Computed values

Within r2SCAN+rVV10, the reaction Y-O + HF → Y-F + H-O of one molecule with one Y-O bond in amorphous Y2O3 (at one 2.18 Å bond picked for a low product, with the attacked Y bonded to 6 O, and the leaving O to 3 Y at angles of 98° and 110° to the bond, in the product) (remark: a learned potential made the glass; other bonds change too; the molecule falls apart with no barrier; the attacked bond doesn't fully break) is found to have an internuclear distance r between the attacked yttrium and the leaving oxygen of 2.26 Å, an Y(attacked)–F(molecule) distance of 2.49 Å, a F(molecule)–H(transferred) distance of 3.45 Å and a distance d(O–H) between the leaving and transferred atoms of 1.01 Å.